With PBEsol, we obtain for HfHg2 [Fd-3m] (remark: without LO-TO splitting) an ω_max(Γ) of 219 cm-1.
With PET-OMAD-S (machine-learned potential), we obtain for NaYAsBr [R3m] (2 GPa) (remark: without LO-TO splitting) an ω_max(Γ) of 214 cm-1.